Calculated properties

compound & space group & system & theory & remark & ΔP_min, lowest principal value of the transition-state elastic dipole tensor less the orientational average of the ground-state one (P > 0 for expansion) [eV] & middle principal value of the elastic dipole difference between the transition state and the orientational average of the ground state, positive for expansion [eV] & maximum eigenvalue of the elastic dipole difference P_saddle − ⟨Pgs⟩, with ⟨ ⟩ the average over orientations (positive = expansive) [eV] \\
\hline
monoclinic HfO2 & - & Ar_i diffusion, path: the lowest for long-range travel within one plane, charge 0 & PBEsol & not checked against measurements & -1.9 & 13.5 & 25.6 \\
rutile SnO2 & - & Li_i diffusion, path: the lowest for long-range travel along one line, charge +1 & PBEsol & not checked against measurements & -2.3 & -1.9 & 1.1 \\
4H-SiC & P63mc & As_i diffusion, path: the lowest for long-range travel within one plane, charge +1 & r2SCAN & a change of spin could lower the barrier; a rival form or path lies close; the supercell may bias an open shell's anisotropy; not checked against measurements & -19.1 & -4.2 & -2.4 \\
Rh & - & B_i diffusion, path: the lowest for long-range travel & RPBE & the same calculation in PBEsol missed its lab check & -0.4 & 8.0 & 8.0 \\
anatase (TiO2) & - & W–vacancy pair moving on the Ti sublattice, path: the lowest for long-range travel along one line, charge -2 & r2SCAN & not checked against measurements & -8.7 & -8.3 & 11.0 \\
BN & F-43m & Cu migration by the interstitial mechanism, path: the lowest for long-range travel, charge +1 & PBEsol & not checked against measurements & -15.7 & -8.3 & 16.2 \\
zircon-type HfSiO4 & - & Ti_i diffusion, path: the lowest for long-range travel along one line, charge +2 & HSE06 & the supercell may bias an open shell's anisotropy; not checked against measurements & -5.3 & 1.2 & 6.3 \\
alpha-Al2O3 & - & P_i diffusion, path: the lowest for long-range travel, charge -1 & r2SCAN & a rival form or path lies close; not checked against measurements & -1.1 & 5.2 & 24.2 \\
MnP-type NiSi & Pnma & O migration by the interstitial mechanism, path: the lowest for long-range travel along one line & PBEsol & a rival form or path lies close; not checked against measurements & -5.8 & -1.8 & 6.7 \\
GaN & - & Cl_i diffusion, path: the lowest for long-range travel, charge +1 & r2SCAN & a rival form or path lies close; not checked against measurements & -10.5 & 1.5 & 15.3 \\
Si & - & H_i diffusion, path: the lowest for long-range travel, charge -1 & HSE06 & the same calculation in r2SCAN missed its lab check & -6.2 & 2.5 & 2.5 \\
InGaZnO4 & P2/m & Au_i diffusion, with its cations ordered, path: the lowest for long-range travel along one line, charge +1 & HSE06 & depends on the cell's size; a rival form or path lies close; not checked against measurements & -16.1 & -4.4 & 1.7 \\
zinc-blende ZnS & F-43m & Cl migration by the vacancy mechanism, path: the lowest for long-range travel, on S's site, paired with a vacancy of S, charge +1 & HSE06 & a rival form or path lies close; not checked against measurements & 8.3 & 13.0 & 21.1 \\
AlN & - & O–vacancy pair moving on the N sublattice, path: the lowest for long-range travel within one plane, charge +2 & r2SCAN & the pair may not be bound; a rival form or path lies close; a doubtful electronic state; not checked against measurements & -4.1 & 1.1 & 11.9 \\
ordered Hf0.5Zr0.5O2 & Pc & He_i diffusion, an ordered alloy, path: the lowest for long-range travel within one plane, charge 0 & r2SCAN & a rival form or path lies close; not checked against measurements & -10.1 & -2.3 & 3.0 \\
Mo & - & vanadium–vacancy pair moving on the Mo sublattice, path: the lowest for long-range travel & RPBE & a rival form or path lies close; the same calculation in PBEsol missed its lab check & -1.5 & 3.6 & 3.6 \\